Simulation summary

Task: estimate the r2SCAN result for triclinic SrHf7O15 (space group P-1).
Answer: modulus of rigidity 77.8 GPa, elastic modulus 202 GPa, Poisson ratio 0.30, density 9.47 g cm⁻³, bulk modulus B 159 GPa and A_U 1.1

Q: What does r2SCAN give for cubic MnRuIrGa (space group F-43m)?
A: The bulk modulus is 232 GPa.

Task: estimate the r2SCAN result for Ca2ZnAsP (space group Cmc21).
Answer: pressure derivative of the band gap -18.5 meV/GPa, theoretical bandgap volume deformation potential α_V 1.02 eV and bulk modulus B 55.1 GPa

Q: What does r2SCAN give for LaSc2Ga2 (space group I4/mmm)?
A: The bulk modulus is 66 GPa.

Task: estimate the r2SCAN result for Sc5Zr (space group Amm2).
Answer: partial DOS of Sc 3d states at E_F per eV and Sc atom 0.91 and partial DOS of Zr 4d states at E_F per eV and Zr atom 1.15

Q: What does r2SCAN give for Ba2Au3Si (space group Pmm2)?
A: The modulus of rigidity is 20.4 GPa, the elastic modulus is 54.2 GPa, the Poisson ratio is 0.33, the density is 8.87 g cm⁻³, the bulk modulus B is 51.1 GPa and the A_U is 0.46.

Q: What does r2SCAN give for ErIrSn (space group P-62m)?
A: The per-atom electron population of the occupied Sn(5p) states is 2.8 and the mean energy of the filled tin 5p states measured from the Fermi level is -3.24 eV.

Task: estimate the r2SCAN result for hexagonal TcOs (space group P-6m2).
Answer: reflectance at 450 nm 67 %, reflectance at 550 nm 59 %, reflectance at 633 nm 55 % and reflectance at 650 nm 55 %

Q: What does r2SCAN give for Ba3DyRu2O9 (space group P63/mmc)?
A: The bulk modulus is 132 GPa.

Q: What does r²SCAN+rVV10 give for orthorhombic RbF·2H2O (space group Pmc21)?
A: The in-plane m_e* is 0.54 m₀, the electron DOS effective mass is 0.54 m₀, the 300 K effective density of conduction-band states N_C is 9.8e+18 cm⁻³, the CB1–CB2 separation is 1.93 eV, the effective hole mass is 6.7 m₀ and the in-plane hole effective mass is 6.0 m₀.

Task: estimate the r2SCAN result for CaScS2F (space group P4/nmm).
Answer: closest Ca–F contact distance 2.31 Å and closest Sc–S contact distance 2.33 Å

Task: estimate the r²SCAN shifted to the HSE06 gap result for orthorhombic Gd2HfS5 (space group Pnma).
Answer: theoretical absorption onset relative to the band gap 0.48 eV, photon energy at which the direct absorption coefficient reaches 10 μm⁻¹ 3.05 eV, direct-transition absorption coefficient α(589 nm) 0.18 per μm and ideal solar cell efficiency η (thickness L = 0.5 μm, direct absorption) 12.2 %